With r2SCAN, we obtain for monoclinic (P21/c) HfO2 with Ga on 18.8% of the cation sites and compensating vacancies on 4.69% of the O sites (stress-free, one quasi-random Hf26Ga6O61 cell) (remark: not checked against measurements) a shortest edge of the pseudocubic cell of 5.103 Å, a middle edge of the pseudocubic cell of 5.107 Å and a longest edge of the pseudocubic cell of 5.288 Å.
Calculations on tetragonal (P42/nmc) ZrO2 with Gd on 6.25% of the cation sites and compensating vacancies on 1.56% of the O sites (clamped to the polar phase's (111) plane at +3% biaxial strain, in its own lowest orientation, one quasi-random Zr30Gd2O63 cell) with r2SCAN (remark: not checked against measurements; the tetragonal cell is distorted, and is tetragonal only on average) yield a shortest edge of the pseudocubic cell of 5.171 Å, a middle edge of the pseudocubic cell of 5.173 Å and a longest edge of the pseudocubic cell of 5.294 Å.
With PBEsol, we obtain for monoclinic HfO2, space group P21/c, with Ce substituted on 6.25% of the cation sublattice (0% biaxial strain relative to the polar phase's (001) plane, lowest-energy orientation for this phase, one Hf30Ce2O64 SQS cell) (remark: not checked against measurements) a shortest edge of the pseudocubic cell of 5.045 Å, a middle edge of the pseudocubic cell of 5.247 Å and a longest edge of the pseudocubic cell of 5.284 Å.
Calculations on monoclinic ZrO2, space group P21/c, with Ce substituted on 6.25% of the cation sublattice (-3% biaxial strain relative to the polar phase's (111) plane, lowest-energy orientation for this phase, one Zr30Ce2O64 SQS cell) with r2SCAN+rVV10 (remark: not checked against measurements) yield a shortest edge of the pseudocubic cell of 5.127 Å, a middle edge of the pseudocubic cell of 5.148 Å and a longest edge of the pseudocubic cell of 5.267 Å.
With r2SCAN+rVV10, we obtain for antipolar orthorhombic (Pbca) HfO2 with Sc on 6.25% of the cation sites and compensating vacancies on 1.56% of the O sites (clamped to the polar phase's (001) plane at -3% biaxial strain, in its own lowest orientation, one quasi-random Hf30Sc2O63 cell) (remark: not checked against measurements) a shortest edge of the pseudocubic cell of 4.868 Å, a middle edge of the pseudocubic cell of 5.067 Å and a longest edge of the pseudocubic cell of 5.262 Å.
With r2SCAN, we obtain for monoclinic HfO2, space group P21/c, with Si substituted on 6.25% of the cation sublattice (0% biaxial strain relative to the polar phase's (001) plane, lowest-energy orientation for this phase, one Hf30Si2O64 SQS cell) (remark: not checked against measurements) a shortest edge of the pseudocubic cell of 4.997 Å, a middle edge of the pseudocubic cell of 5.172 Å and a longest edge of the pseudocubic cell of 5.298 Å.
Calculations on Ca-doped antipolar orthorhombic Pbca ZrO2 with 3.12% Ca on the cation sites and 1.56% charge-compensating O vacancies on the O sites (-1% biaxial strain relative to the polar phase's (111) plane, lowest-energy orientation for this phase, one Zr31CaO63 SQS cell) with r2SCAN+rVV10 (remark: not checked against measurements) yield a shortest edge of the pseudocubic cell of 5.029 Å, a middle edge of the pseudocubic cell of 5.088 Å and a longest edge of the pseudocubic cell of 5.250 Å.
With LDA, we obtain for antipolar orthorhombic (Pbca) Hf0.5Zr0.5O2 with Ti on 6.25% of the cation sites (clamped to the polar phase's (001) plane at +1% biaxial strain, in its own lowest orientation, one quasi-random Hf15Zr15Ti2O64 cell) (remark: not checked against measurements) a shortest edge of the pseudocubic cell of 4.910 Å, a middle edge of the pseudocubic cell of 5.026 Å and a longest edge of the pseudocubic cell of 5.237 Å.
With r2SCAN, we obtain for m-phase (P21/c) ZrO2 containing 6.25 at.% Sr on a cation basis and compensating V_O on 3.12% of the O sites, with Sr successively filling adjacent cation planes parallel to (001) of the polar phase (Zr30Sr2O62 supercell, cell shape and volume relaxed to zero stress) (remark: not checked against measurements) a shortest edge of the pseudocubic cell of 5.197 Å, a middle edge of the pseudocubic cell of 5.236 Å and a longest edge of the pseudocubic cell of 5.339 Å.
With r2SCAN+rVV10, we obtain for tetragonal (P42/nmc) HfO2 with Ba on 3.12% of the cation sites and compensating vacancies on 1.56% of the O sites (clamped to the polar phase's (111) plane at +2% biaxial strain, in its own lowest orientation, one quasi-random Hf31BaO63 cell) (remark: not checked against measurements; the tetragonal cell is distorted, and is tetragonal only on average) a shortest edge of the pseudocubic cell of 5.123 Å, a middle edge of the pseudocubic cell of 5.126 Å and a longest edge of the pseudocubic cell of 5.159 Å.
Calculations on monoclinic (P21/c) ZrO2 with Al on 6.25% of the cation sites and compensating vacancies on 1.56% of the O sites (clamped to the polar phase's (111) plane at +3% biaxial strain, in its own lowest orientation, one quasi-random Zr30Al2O63 cell) with PBEsol (remark: not checked against measurements) yield a shortest edge of the pseudocubic cell of 4.982 Å, a middle edge of the pseudocubic cell of 5.142 Å and a longest edge of the pseudocubic cell of 5.311 Å.
With PBEsol, we obtain for t-HfO2:Gd (P42/nmc) with 6.25% Gd on the cation sublattice and 1.56% charge-compensating V_O on the O sublattice (+3% biaxial strain relative to the polar phase's (001) plane, lowest-energy orientation for this phase, one Hf30Gd2O63 SQS cell) (remark: not checked against measurements; the tetragonal cell is distorted, and is tetragonal only on average) a shortest edge of the pseudocubic cell of 5.058 Å, a middle edge of the pseudocubic cell of 5.187 Å and a longest edge of the pseudocubic cell of 5.404 Å.
With r2SCAN, we obtain for Sc-Ta co-doped m-ZrO2 (P21/c), 12.5 cat% Sc and 12.5 cat% Ta (zero stress, one Zr24Sc4Ta4O64 special quasirandom structure (SQS)) (remark: not checked against measurements) a shortest edge of the pseudocubic cell of 5.120 Å, a middle edge of the pseudocubic cell of 5.192 Å and a longest edge of the pseudocubic cell of 5.301 Å.
With HSE06, we obtain for tetragonal (P42/nmc) ZrO2 with Ca on 3.12% of the cation sites, compensating vacancies on 1.56% of the O sites and uncompensated vacancies on 1.56% of the O sites (stress-free, one quasi-random Zr31CaO62 cell) (remark: not checked against measurements) a shortest edge of the pseudocubic cell of 5.082 Å, a middle edge of the pseudocubic cell of 5.084 Å and a longest edge of the pseudocubic cell of 5.184 Å.
With r2SCAN+rVV10, we obtain for Mg-doped monoclinic HfO2 (P21/c) with Mg on 3.12% of cation sites and charge-compensating vacancies on 1.56% of O sites (-3% biaxial strain relative to the polar phase's (001) plane, lowest-energy orientation for this phase, one Hf31MgO63 SQS cell) (remark: not checked against measurements) a shortest edge of the pseudocubic cell of 4.865 Å, a middle edge of the pseudocubic cell of 5.066 Å and a longest edge of the pseudocubic cell of 5.378 Å.
Calculations on Co-doped monoclinic Hf0.5Zr0.5O2 (P21/c) with Co on 6.25% of cation sites and charge-compensating vacancies on 3.12% of O sites (zero stress, one Hf15Zr15Co2O62 special quasirandom structure (SQS)) with HSE06 (remark: not checked against measurements) yield a shortest edge of the pseudocubic cell of 5.145 Å, a middle edge of the pseudocubic cell of 5.173 Å and a longest edge of the pseudocubic cell of 5.306 Å.